Calculated properties

Compound & Space group & Case & Functional & Remark & Result \\
\hline
Ga1 Mg2 Zr1 & I4/mmm, No. 139 & - & OFR2 & - & calculated energy band gap 0.00 eV \\
HgV2O6 & C2/m & - & DFT (r2SCAN) & doubtful & electron effective mass 4.79 m0 \\
Co2 La1 Pb2 Zr1 & P-3m1, No. 164 & - & HSEsol & - & average volume per atom 21.0 Å³ per atom \\
C3 Si2 Ti1 & P3m1, No. 156 & - & optB88-vdW & doubtful & electron effective mass 1.16 m0 \\
Cs1 K2 Nb2 O8 Y1 & P-3m1, No. 164 & - & mTASK & doubtful & harmonic mean of the directional hole effective masses 4.995 m0 \\
ordered Mg0.25Hg0.75Se0.25Te0.75 & R3m, No. 160 & -0.8% (0001) biaxial strain & DFT (r2SCAN) & - & a-axis length 4.536 Å; c 44.79 Å; mass density 6.792 g/cm³; mean nearest-neighbor separation 2.757 Å; minimum first-shell coordination distance d_min of Hg 2.669 Å; largest Hg–ligand distance in the first coordination shell 2.848 Å \\
CaAl2Se4 & Cccm & - & DFT (r2SCAN) & - & calculated energy band gap 3.54 eV \\
Ge6 Mo1 Si5 & P3m1, No. 156 & - & hybrid DFT (HSE06) & - & average volume per atom 21.5 Å³ per atom \\